Simulation summary

With harmonic transition-state theory on optB88-vdW//rev-vdW-DF2, we obtain for the reaction H2* + Cl* → HCl* + H* on Si-terminated hexagonal MoSi2(10-11) (remark: the same calculation in rev-vdW-DF2 missed its lab check on barriers; the surface itself rearranges) a base-10 logarithm of the per-site forward rate constant in s⁻¹ at 200 °C and unit coverages of -3.0, a base-10 logarithm of the per-site forward rate constant in s⁻¹ at 300 °C and unit coverages of -0.9, a base-10 logarithm of the per-site forward rate constant in s⁻¹ at 400 °C and unit coverages of 0.6 and a log10 of the backward rate constant in site⁻¹ s⁻¹ at 300 °C and unit coverages of 7.2.
Calculations on the reaction CCHCHCHCC* + O* → CCHCCHCC* + OH* on Ru(10-15) with harmonic transition-state theory on RPBE//rev-vdW-DF2 (remark: the barrier may be too low, as DFT didn't follow the whole path; the barrier may be far too high, as the path may not begin at the reactant's lowest pose) yield a base-10 logarithm of the per-site forward rate constant in s⁻¹ at 200 °C and unit coverages of -12.8, a base-10 logarithm of the per-site forward rate constant in s⁻¹ at 300 °C and unit coverages of -8.2, a base-10 logarithm of the per-site forward rate constant in s⁻¹ at 400 °C and unit coverages of -4.9 and a log10 of the backward rate constant in site⁻¹ s⁻¹ at 300 °C and unit coverages of -0.5.
Calculations on CH$_2$CO* → CHCO* + H* on Rh(111) with harmonic transition-state theory on optB88-vdW//rev-vdW-DF2 (remark: the same calculation in rev-vdW-DF2 missed its lab check on barriers) yield a lg(k$_{fwd}$/s⁻¹) at 200 °C of 9.0, a lg(k$_{fwd}$/s⁻¹) at 300 °C of 9.8, a lg(k$_{fwd}$/s⁻¹) at 400 °C of 10.4, a log10 of the backward rate constant in site⁻¹ s⁻¹ at 300 °C and unit coverages of 7.1 and a base-10 logarithm of the reactive sticking coefficient at 300 °C of 0.0.
Calculations on the reaction SiClI3* → SiClI2* + I* on Si-terminated ZrSi2(021) (axes c < a < b) with harmonic transition-state theory on rev-vdW-DF2 (remark: this method missed its lab check on barriers; the path may rise further; only an estimate, as no saddle converged) yield a lg(k$_{fwd}$/s⁻¹) at 200 °C of 12.2, a lg(k$_{fwd}$/s⁻¹) at 300 °C of 12.1, a lg(k$_{fwd}$/s⁻¹) at 400 °C of 12.1, a log10 of the backward rate constant in site⁻¹ s⁻¹ at 300 °C and unit coverages of -2.5 and a base-10 logarithm of the reactive sticking coefficient at 300 °C of 0.0.